SCAN+rVV10 run on VMo2Se2Te4 [P3m1, no. 156] finished: maximum atom-resolved spin moment = 1.383 Bohr magnetons
HSE06 run on TlInP2S6 [P21] finished: theoretical smallest valence-to-conduction band gap at the same k-point = 2.917 eV